## m-HfO₂, gold at the hafnium position, charge state -3, Au relaxed off-center, resembling an interstitial–vacancy pair
r²SCAN results
on-site spring constant k_min of gold in the most compliant direction: 4.8 eV/Å²
middle eigenvalue of the on-site force-constant matrix of Au: 8.0 eV/Å²
on-site spring constant k_max of gold in the direction of greatest stiffness: 33.4 eV/Å²

## low quartz (O₂Si), pair made of the lithium interstitial and gallium at the silicon position, lowest-energy configuration for each charge state
DD-r²SCAN results
remark: the supercell may bias an open shell's anisotropy; not checked against measurements
minimum principal component of the elastic dipole tensor, charge state +1, Fermi level at the valence band maximum (positive for expansion): -0.9 eV
intermediate principal value of the elastic dipole tensor (positive = expansive) for charge state +1, Fermi level at the VBM: 3.7 eV
P_max(q = +1, E_F = E_VBM), largest eigenvalue of the elastic dipole tensor (positive = expansion): 5.7 eV